We ran r2SCAN+U on Cr2V2OF6 (Fd-3m, no. 227) and found that its CBM effective mass is 2.50 m₀.
When K2BaNb2O7 (I4/mmm, no. 139) is calculated with r²SCAN, the CBM effective mass is 0.48 m₀.
We ran r2SCAN+rVV10 on C19H17ClO (P21, no. 4) and found that its CBM effective mass is 22.00 m₀.
We ran r²SCAN on Ba5Os3O15Cl (P63cm, no. 185) and found that its CBM effective mass is 24.00 m₀.
When RbBaCoH6 (F-43m, no. 216) is calculated with r²SCAN, the CBM effective mass is 1.20 m₀.
We ran r²SCAN on Na3WO3N (Pmn21, no. 31) and found that its CBM effective mass is 0.82 m₀.
When LiSrAmTeO6 (Pc, no. 7) is calculated with r²SCAN, the CBM effective mass is 9.10 m₀.
We ran r²SCAN on InSiP3 (Pnma, no. 62) and found that its CBM effective mass is 0.43 m₀.
We ran r2SCAN+U on Ba2LaUO6 (R-3, no. 148) and found that its CBM effective mass is 3.20 m₀.
We ran r²SCAN on Na2Ta4O11 (R-3c) and found that its CBM effective mass is 1.90 m₀.
When Tl3La2BiSe6 (C2/m, no. 12) is calculated with r2SCAN+rVV10, the CBM effective mass is 0.26 m₀.
We ran r²SCAN on KVO2(SO4)·H2O (P212121) and found that its CBM effective mass is 3.60 m₀.